DFT results

RPBE run on Mg diffusion along the coincidence interface of Cu(111) with bcc Ta(110), 14:10 lattice match, 10.2° rotation, strains of 3.1% and -2.7% in Ta (remark: the same calculation in r2SCAN missed its lab check; an idealized interface) finished: energy of the substitutional Mg above the most stable state of Mg there = 0.00 eV, energy of the pair of substitutional Mg and a vacancy on Cu sites above the most stable state of Mg there = 0.40 eV
GGA-PBEsol run on grain boundary diffusion of Mg along the Σ5 (210)[001] symmetric tilt grain boundary in fcc Cu (remark: the same calculation in r2SCAN missed its lab check) finished: energy of the substitutional Mg above the most stable state of Mg there = 0.16 eV, energy of the pair of substitutional Mg and a vacancy on Cu sites above the most stable state of Mg there = 0.00 eV, energy of the Mg interstitial or interstitialcy above the most stable state of Mg there = 0.33 eV
r²SCAN run on boundary diffusion of Mg in fcc Al along the Σ11 (113)[1-10] symmetric tilt boundary (remark: this method missed its lab check) finished: energy of the substitutional Mg above the most stable state of Mg there = 0.00 eV, energy of the pair of substitutional Mg and a vacancy on Al sites above the most stable state of Mg there = 0.48 eV
r²SCAN run on diffusion of Mg along the Ir(111)–α-quartz SiO2(0001) coincidence boundary, SiO2 being O-terminated, 13:4 surface unit cells, twist angle 13.9°, in-plane strain in SiO2 of -0.4% and -0.4% (remark: this method missed its lab check; an idealized interface) finished: energy of the substitutional Mg above the most stable state of Mg there = 0.00 eV, energy of the pair of substitutional Mg and a vacancy on Ir sites above the most stable state of Mg there = 0.12 eV